Simulation summary

Within DFT (LDA), a neutral interstitial H atom in HfZrSe2Te2 (P3m1, #156) (24-atom supercell, referenced to the pure elements) (remark: doubtful: it includes the strain energy of another functional's geometry) is found to have a formation enthalpy of 0.46 eV.
A neutral Zr vacancy in a sheet of zirconium chloronitride (ZrNCl) (24-atom supercell, referenced to the pure elements) was studied in PET-OMat-S (machine-learned potential), where its formation enthalpy equals 12.04 eV.
A neutral Co-on-Ni antisite in CoNiSi4 (P4/mmm) (24-atom cell, from the pure elements) was studied in DFT-PBEsol, where its formation enthalpy equals -0.27 eV.
Within PET-MAD-S 1.6 (machine-learned potential), a neutral Si vacancy in C11b tungsten silicide (supercell of 27 atoms, under silicon-rich conditions) is found to have a formation enthalpy of 1.77 eV.
A neutral N vacancy (site 2 of 2) in orthorhombic magnesium silicon nitride (Pna2_1, #33) (32-atom supercell, referenced to the pure elements) was studied in PET-OMat-S (machine-learned potential), where its formation enthalpy equals 4.42 eV.
A neutral Ti vacancy in CdTiPAs (R3m, #160) (biaxially strained by +1% in the (0001) plane (ordered-cell indices), supercell of 32 atoms, chemical potentials of the pure elements) was studied in PET-OMat-S (machine-learned potential), where its formation enthalpy equals 1.98 eV.
Within DFT-PBE, neutral Ru on the Pt site in Ru3Pt (Pm-3m, #221) (supercell of 32 atoms, under platinum-rich conditions) (remark: doubtful) is found to have a formation enthalpy of 0.19 eV.
A neutral K vacancy in K2TaNbO6 (Fm-3m, #225) (40-atom supercell, referenced to the pure elements) was studied in DFT (r2SCAN), where its formation enthalpy equals 4.84 eV.
A neutral W vacancy in ZrWN2 (P-6m2, #187) (32-atom supercell, referenced to the pure elements) was studied in PET-OMat-S (machine-learned potential), where its formation enthalpy equals -1.28 eV.
Neutral In on the Al site (site 2 of 2) in ScInAl2O6 (R3, #146) (40-atom supercell, referenced to the pure elements) was studied in MACE-MPA-0 (machine-learned potential), where its formation enthalpy equals 4.52 eV.
Neutral interstitial Ge in germanium-I (32-atom supercell, referenced to the pure elements) was studied in DFT-PBEsol, where its formation enthalpy equals 3.40 eV.
A neutral N vacancy (next to 1 Al, 1 Ga and 2 Sc) in Sc2GaAl3N6 (Cm, #8) (36-atom supercell, referenced to the pure elements) was studied in DFT-PBEsol, where its formation enthalpy equals 3.66 eV.
Within DFT-PBEsol, a neutral interstitial O atom in BaFe2Al9 (P6/mmm, #191) (24-atom supercell, referenced to the pure elements) is found to have a formation enthalpy of -1.34 eV.
A neutral interstitial Cu atom in wurtzite boron monophosphide (supercell of 36 atoms, under boron-rich conditions) was studied in DFT (LDA), where its formation enthalpy equals 4.57 eV.
Neutral interstitial Al in GaAl5N6 (Cm, #8) (36-atom supercell, referenced to the pure elements) was studied in r2SCAN+D3(BJ) (remark: doubtful: it includes the strain energy of another functional's geometry), where its formation enthalpy equals 7.89 eV.
Within PET-OMat-S+D3(BJ) (machine-learned potential), a neutral Br vacancy in Cs3RbBr2I2 (R-3m, #166) (32-atom supercell, referenced to the pure elements) is found to have a formation enthalpy of 4.06 eV.
Within MACE-MPA-0 (machine-learned potential), a neutral interstitial O atom in PdAu (R-3m, #166) (supercell of 32 atoms, under palladium-rich conditions) is found to have a formation enthalpy of 0.93 eV.
Within PET-OMat-S (machine-learned potential), neutral Ge on the Pd site in full-Heusler LiPd2Ge (32-atom supercell, referenced to the pure elements) is found to have a formation enthalpy of 1.25 eV.
Within MACE-MPA-0 (machine-learned potential), a neutral C vacancy in LaBC (I4mm, #107) (24-atom supercell, referenced to the pure elements) is found to have a formation enthalpy of 0.67 eV.
Within PBEsol+D3, a neutral Te vacancy (site 2 of 5) in Cd4ZnTe5 (Cm) (30-atom cell, from the pure elements) (remark: doubtful: it includes the strain energy of another functional's geometry) is found to have a formation enthalpy of 2.88 eV.
Within PET-OMat-S (machine-learned potential), a neutral As vacancy in Al4P3As (P-4m2) (under +1.5% of biaxial strain in the (001) plane, 32-atom cell, from the pure elements) is found to have a formation enthalpy of 3.67 eV.
A neutral Ge-on-Si antisite (site 4 of 5) in SnGeSi14 (P-42m) (32-atom cell, from the pure elements) was studied in PET-OMat-S (machine-learned potential), where its formation enthalpy equals 0.03 eV.
Within PET-OMat-S (machine-learned potential), neutral Zn on the Se site in hexagonal zinc monoselenide (supercell of 36 atoms, under zinc-rich conditions) is found to have a formation enthalpy of 2.56 eV.
A neutral P-on-Ga antisite (site 3 of 6) in Ga3PAs2 (P3m1) (36-atom cell, from the pure elements) was studied in rSCAN (remark: doubtful: it includes the strain energy of another functional's geometry), where its formation enthalpy equals 3.09 eV.
Neutral Se on the S site in NbWSSe3 (P3m1, #156) (24-atom supercell, referenced to the pure elements) was studied in r2SCAN+rVV10 (remark: doubtful: it includes the strain energy of another functional's geometry), where its formation enthalpy equals 0.48 eV.
A neutral Sb vacancy (next to 3 Al and 1 In) in In4Al2P3Sb3 (P3m1, #156) (36-atom supercell, referenced to the pure elements) was studied in LAK (remark: doubtful: it includes the strain energy of another functional's geometry), where its formation enthalpy equals 3.49 eV.
Within DFT-PBEsol, a neutral Cu vacancy (site 2 of 3) in AgCu7O4 (R-3m, #166) (24-atom supercell, referenced to the pure elements) is found to have a formation enthalpy of 0.60 eV.
Within PET-OMAD-S (machine-learned potential), a neutral Pt vacancy (next to 2 Ge, 4 Pd and 4 Si) in Pd2Pt2GeSi3 (Pm) (32-atom cell, from the pure elements) is found to have a formation enthalpy of 2.22 eV.
A neutral Cl-on-C antisite in GaCCl (P-3m1) (24-atom cell, from the pure elements) was studied in DFT-PBE (remark: doubtful: it includes the strain energy of another functional's geometry), where its formation enthalpy equals 1.05 eV.
Within DFT (r2SCAN), a neutral Si vacancy (site 3 of 3) in TaSi3C4 (Cm, #8) (24-atom supercell, referenced to the pure elements) (remark: doubtful: a label or description may not fit the structure that was computed) is found to have a formation enthalpy of 0.52 eV.
Within DFT-PBEsol, a neutral O vacancy in TiSiN2O (Cc, #9) (40-atom supercell, referenced to the pure elements) is found to have a formation enthalpy of 5.61 eV.
A neutral Cu vacancy in CuGaI4 (I-4, #82) (30-atom supercell, referenced to the pure elements) was studied in DFT-PBE (remark: doubtful: it includes the strain energy of another functional's geometry), where its formation enthalpy equals 0.54 eV.